Computed values

cubic Laves phase V2Zr; vdW-DF; density of states within about 0.2 eV of the Fermi energy: 1.811 states/eV per atom
Ge2SSe (R-3m); LDA; K0: 73 GPa
BiSbSeTe2 (C2/m, #12), C2/m-ordered, unlike-pair fraction 56%; HSE03 (remark: doubtful: the gap is so narrow that the bands may be crossed or inverted); computed band-gap energy: 0.05 eV
chalcopyrite CuGaTe2 (I-42d); PBE; V/N: 28.3 Å³ per atom